Calculations on Na3HgBiO (Cmcm, orthorhombic) with DFT-r2SCAN yield a G of 11 GPa and an elastic modulus (E) of 30 GPa.

Calculations on Lu3O4 (C2/c, monoclinic) with DFT-r2SCAN yield a calculated band gap of 0.58 eV.

With DFT-r2SCAN, we obtain for Ti5V2MnC8 (I4/mmm, tetragonal) a G of 205 GPa and an elastic modulus (E) of 493 GPa.

With r2SCAN+rVV10, we obtain for SeO (selenium monoxide) (Ama2, orthorhombic) a mean atomic volume of 17.6 Å³/atom.

Calculations on Li3Mn4CuP4 (P-42m, tetragonal) with DFT-r2SCAN yield a calculated band gap of 0.52 eV.

Experiment gives SnS2 (berndtite, P-3m1) a band gap of 2.1 eV. With DFT-HSE06, we obtain for SnS2 (stannic sulfide) (P42/nmc, tetragonal) a calculated band gap of 2.04 eV.

Calculations on LaMn3AlN4 (Pmm2, orthorhombic) with DFT-r2SCAN yield a mean atomic volume of 11.6 Å³/atom.

Calculations on LaMnHfO5 (Pbam) with r2SCAN+U yield a formation energy from the elements of -3.28 eV atom⁻¹.